[ωB97X-D3(BJ)] gas-phase reaction Ru(cyclo[CHCHCHCHN])(EtCp) + Si(NH2)4 → Ru(EtCp)(NH2) + Si(NH2)3(cyclo[NCHCHCHCH]), second reactant: a molecular model of an amino group; surface modeled: silicon nitride: 298 K reaction entropy at 1 bar = 37.2 J/(mol K), zero-point energy correction to the reaction enthalpy = -3.9 kJ/mol
[r2SCAN+rVV10] bare W(110), (cyclopentadienyl)tris(dimethylamido)hafnium adsorbed on a full inhibitor layer of butanal (bound by butanal → C4H7O* + ½ H2; 4.0 per nm²), 1.48 nm² cell: d_min(H_molecule–O_inhibitor) = 2.44 Å, z(Hf, precursor) − z(top heavy atom, undisturbed layer) = 2.9 Å, q_Bader of the adsorbed molecule = 0.01 e